| compound | space group | case | theory | result |
|---|---|---|---|---|
| cubic CuGa2 | Fm-3m | - | DFT (PBEsol) | N(E) within ~0.2 eV of EF 0.307 states/eV per atom; mean Fermi speed 12.48 10⁵ m/s |
| FeCo | - | slab cut parallel to the (001) plane, about 8 Å thick ({110} on the underlying cubic axes), with Mn for the outermost Fe | revPBE | N(E) within ~0.2 eV of EF 1.534 states/eV per atom; spin polarization near the Fermi level -17.10 %; maximum local spin moment 2.556 μB |